Simulation summary

HSE06-D3(BJ)//r²SCAN+rVV10 gives the reaction O-H* + Hf(NEtMe)4 → O-Hf(NEtMe)3* + HNEtMe (first ligand exchange) on hydroxylated alpha-Al₂O₃ (0001) surface with 15.3 bridging OH groups per square nanometre (slab model with a 1.37 nm² lateral cell) (remark: r2SCAN+rVV10 missed its lab check on barriers; includes a rearrangement after desorption) an overall reaction barrier, maximum energy rise from any state to a subsequent state, including product desorption of 0.48 eV.